{"compound": "LaAgSi", "space_group": "I41md", "system": "+2.4% biaxial strain in the (001) plane, other dimensions held", "method": "DFT (PBEsol)", "lowest optical-branch frequency at the BZ center (negative for an imaginary mode) [1/cm]": 68.90}
{"compound": "cubic Ag3PS4", "space_group": "P-43m", "method": "DFT (PBEsol)", "lowest optical-branch frequency at the BZ center (negative for an imaginary mode) [1/cm]": 17.65}